Crystal  System  Theory  Remark  Result
gaseous Zn(SiMe3)  name: (trimethylsilyl)zinc  ωB97X-D3(BJ)  -  charge on the Zn atom from Hirshfeld population analysis (HPA) 0.06 e; Hirshfeld charge on the trimethylsilyl ligand -0.06 e; Hirshfeld atomic spin population of zinc 0.67; Hirshfeld spin population on the trimethylsilyl ligand 0.33
gaseous Zn(MeCp)2  name: bis(methylcyclopentadienyl)zinc  ωB97X-D3(BJ)  -  charge on the Zn atom from Hirshfeld population analysis (HPA) 0.49 e; least positive Hirshfeld charge on one methylcyclopentadienyl ligand -0.29 e; most positive Hirshfeld charge on one methylcyclopentadienyl ligand -0.20 e
gaseous Zn(OH)(hfac)  name: (hexafluoroacetylacetonato)(hydroxo)zinc  ωB97X-D3(BJ)  -  charge on the Zn atom from Hirshfeld population analysis (HPA) 0.61 e; Hirshfeld charge on the hydroxyl group -0.32 e; Hirshfeld charge on the hexafluoroacetylacetonato ligand -0.30 e
gaseous ZnCl2(NHMe2)⁺  doublet, in loosely held pieces, cation of: dichloro(dimethylamine)zinc  ωB97X-D3(BJ)  -  charge on the Zn atom from Hirshfeld population analysis (HPA) 0.60 e; lowest Hirshfeld partial charge on any Cl atom -0.25 e; most positive chlorine Hirshfeld atomic charge -0.23 e; Hirshfeld atomic spin population of zinc 0.00; Hirshfeld spin on each Cl 0.00
gaseous Zn(NEt2)2  name: bis(diethylamido)zinc  ωB97X-D3(BJ)  -  charge on the Zn atom from Hirshfeld population analysis (HPA) 0.49 e; Hirshfeld charge on each diethylamido ligand -0.25 e
gaseous ZnEt(iPr)⁺  doublet, cation of: ethyl(isopropyl)zinc  ωB97X-D3(BJ)  -  charge on the Zn atom from Hirshfeld population analysis (HPA) 0.59 e; Hirshfeld charge on the ethyl group 0.06 e; Hirshfeld charge on the isopropyl group 0.34 e; Hirshfeld atomic spin population of zinc 0.07; Hirshfeld spin on the Et ligand 0.24; Hirshfeld spin population on the isopropyl ligand 0.68
gaseous ZnMe(OSiMe3)⁻  doublet, anion of: methyl(trimethylsiloxo)zinc  ωB97X-D3(BJ)  the ion is at best metastable  charge on the Zn atom from Hirshfeld population analysis (HPA) 0.02 e; Hirshfeld (stockholder) charge of the coordinated methyl group -0.39 e; Hirshfeld charge on the trimethylsiloxo ligand -0.63 e; Hirshfeld atomic spin population of zinc 0.77; Hirshfeld spin population on the methyl ligand 0.15; Hirshfeld spin population on the trimethylsiloxo ligand 0.07
gaseous Zn(O2CH)2⁻  doublet, rearranged, anion of: bis(formato)zinc  ωB97X-D3(BJ)  -  charge on the Zn atom from Hirshfeld population analysis (HPA) 0.19 e; Hirshfeld atomic spin population of zinc 0.82
gaseous ZnMe(GeH3)  name: (germyl)(methyl)zinc  ωB97X-D3(BJ)  -  charge on the Zn atom from Hirshfeld population analysis (HPA) 0.42 e; Hirshfeld (stockholder) charge of the coordinated methyl group -0.24 e; Hirshfeld charge on the germyl ligand -0.18 e
gaseous Zn(nBu)⁻  singlet, anion of: butylzinc  ωB97X-D3(BJ)  -  charge on the Zn atom from Hirshfeld population analysis (HPA) -0.44 e; Hirshfeld charge on the butyl ligand -0.56 e
gaseous ZnH(tBu)  name: (tert-butyl)hydridozinc  ωB97X-D3(BJ)  -  charge on the Zn atom from Hirshfeld population analysis (HPA) 0.41 e; q_Hirshfeld(terminal H on central Zn) -0.18 e; Hirshfeld charge on the tert-butyl group -0.23 e
gaseous Zn(NMe2)⁺  triplet, cation of: (dimethylamido)zinc  ωB97X-D3(BJ)  -  charge on the Zn atom from Hirshfeld population analysis (HPA) 0.59 e; dimethylamido ligand charge (Hirshfeld) 0.41 e; Hirshfeld atomic spin population of zinc 0.89; Hirshfeld spin population on the dimethylamido ligand 1.11